Calculated properties

TaZrC2 in Pmmn (on the lattice of TaNbC2) was studied in r²SCAN, where its mean nearest-neighbour (NN) spacing equals 2.203 Å and its mean distance between the zirconium site and the 6 closest atoms equals 2.267 Å.

Cs$_4$Au$_4$Se$_2$TeS in Imm2, #44 (in the Rb$_4$Au$_4$Se$_2$TeS lattice) was studied in HSE06, where its mean nearest-neighbour (NN) spacing equals 2.776 Å and its average distance from the Cs site to its first coordination shell equals 3.843 Å.

Within r2SCAN+rVV10, hexagonal boron nitride (uniaxial [1-100] strain of +1.5%, laterally clamped) is found to have a mean nearest-neighbour (NN) spacing of 1.451 Å, a minimum first-shell distance around B of 1.451 Å and a longest center-to-vertex distance in the B coordination polyhedron of 1.461 Å.

Ca$_2$CdO$_3$ in P-3m1, #164 (in the Sr$_2$CdO$_3$ lattice) was studied in r²SCAN, where its mean nearest-neighbour (NN) spacing equals 2.496 Å and its mean distance between the calcium site and the 6 closest atoms equals 2.506 Å.

Within r²SCAN, Ba2LaTaO6 in R-3 (-3% biaxial strain in the (0001) plane, other dimensions held) is found to have a mean nearest-neighbour (NN) spacing of 2.139 Å, a minimum first-shell distance around O of 1.974 Å and a longest center-to-vertex distance in the O coordination polyhedron of 1.974 Å.

RuIrGe2 in P4/mmm (on the lattice of RuNiGe2) was studied in r²SCAN, where its mean nearest-neighbour (NN) spacing equals 2.568 Å and its mean distance between the iridium site and the 8 closest atoms equals 2.586 Å.

ZrNi$_5$ in Cmmm, #65 (in the TiNi$_5$ lattice) was studied in r²SCAN, where its mean nearest-neighbour (NN) spacing equals 2.427 Å and its mean distance between the zirconium site and the 12 closest atoms equals 2.537 Å.

Within r²SCAN, Sr$_4$O$_2$SBr$_2$ in C2/m, #12 (remark: doubtful: two programs disagree under PBEsol) is found to have a mean nearest-neighbour (NN) spacing of 2.601 Å and a length of lattice vector a of 16.05 Å.

CaAgAs in I4/mmm, #139 (in the CaLiAs lattice) was studied in PBEsol, where its mean nearest-neighbour (NN) spacing equals 2.862 Å and its mean distance between the silver site and the 8 closest atoms equals 2.856 Å.

CaCu2SiSe4 in I-42m (on the lattice of CaCu2SiS4) was studied in r²SCAN, where its mean nearest-neighbour (NN) spacing equals 2.289 Å and its mean distance between the selenium site and the 3 closest atoms equals 2.276 Å.

PbCd$_2$ZnSe$_4$ in Pm, #6 (+2.4% equibiaxial strain in (001), other strain components zero) was studied in HSE06, where its mean nearest-neighbour (NN) spacing equals 2.627 Å, its minimum first-shell distance around Zn equals 2.469 Å and its longest center-to-vertex distance in the Zn coordination polyhedron equals 2.631 Å.

Within r²SCAN, SrCu$_2$Ga$_3$ in P6/mmm, #191 (in the SrPd$_2$Ga$_3$ lattice) is found to have a mean nearest-neighbour (NN) spacing of 2.736 Å and a mean distance between the copper site and the 6 closest atoms of 2.645 Å.

Within r²SCAN, TiYB4 in Immm (cell parameters taken from YZrB4) is found to have a mean nearest-neighbour (NN) spacing of 2.107 Å and a mean distance between the titanium site and the 12 closest atoms of 2.623 Å.

Within r²SCAN, Ca$_6$ZrSe$_8$ in Fm-3m, #225 (+2.4% equibiaxial strain in (111), other strain components zero) is found to have a mean nearest-neighbour (NN) spacing of 2.876 Å, a minimum first-shell distance around Zr of 2.747 Å and a longest center-to-vertex distance in the Zr coordination polyhedron of 2.747 Å.

Within HSE06, ScAlN2 in I41/amd (-4.5% biaxial strain in the (110) plane, other dimensions held) is found to have a mean nearest-neighbour (NN) spacing of 1.943 Å, a minimum first-shell distance around Sc of 2.095 Å and a longest center-to-vertex distance in the Sc coordination polyhedron of 2.136 Å.

kesterite CZTS (uniaxial [001] strain of +3%, laterally clamped) was studied in HSE06, where its mean nearest-neighbour (NN) spacing equals 2.371 Å, its minimum first-shell distance around Cu equals 2.359 Å and its longest center-to-vertex distance in the Cu coordination polyhedron equals 2.364 Å.

Within r²SCAN, TiNiGe in P-6m2, #187 (in the TiIrGe lattice) is found to have a mean nearest-neighbour (NN) spacing of 2.585 Å and a mean distance between the nickel site and the 3 closest atoms of 2.456 Å.

NbO (niobium monoxide) in R-3m, #166 (in the VO lattice) was studied in r²SCAN, where its mean nearest-neighbour (NN) spacing equals 2.102 Å and its mean distance between the niobium site and the 6 closest atoms equals 2.102 Å.

Fe6AlGaSi4 in I4/mmm, No. 139 (+3% axial strain along [001] at fixed cross-section) was studied in r²SCAN, where its mean nearest-neighbour (NN) spacing equals 2.382 Å, its minimum first-shell distance around Ga equals 2.508 Å and its longest center-to-vertex distance in the Ga coordination polyhedron equals 2.894 Å.

PdPt2Bi2 in R-3m (+2% biaxial strain in the (0001) plane, other dimensions held) was studied in r²SCAN, where its mean nearest-neighbour (NN) spacing equals 2.784 Å, its minimum first-shell distance around Bi equals 2.769 Å and its longest center-to-vertex distance in the Bi coordination polyhedron equals 2.942 Å.

ordered In$_{0.5}$Al$_{0.5}$Se in P-1, #2 (in the InAlS$_2$ lattice) was studied in PBEsol, where its mean nearest-neighbour (NN) spacing equals 2.538 Å and its mean distance between the selenium site and the 2 closest atoms equals 2.390 Å.

cinnabar-type mercury selenide (+3% equibiaxial strain in (11-20), other strain components zero) was studied in r2SCAN+D3(BJ), where its mean nearest-neighbour (NN) spacing equals 2.507 Å, its minimum first-shell distance around Se equals 2.506 Å and its longest center-to-vertex distance in the Se coordination polyhedron equals 2.509 Å.

Within HSE06, ScIn$_2$S$_4$Br in C2/m, #12 (in the ScBi$_2$S$_4$Br lattice) is found to have a mean nearest-neighbour (NN) spacing of 2.662 Å and a mean distance between the indium site and the 3 closest atoms of 2.572 Å.

Within r²SCAN, Ga$_3$As$_2$Sb in P3m1, #156 (in the Al$_3$As$_2$Sb lattice) is found to have a mean nearest-neighbour (NN) spacing of 2.491 Å and a mean distance between the gallium site and the 4 closest atoms of 2.534 Å.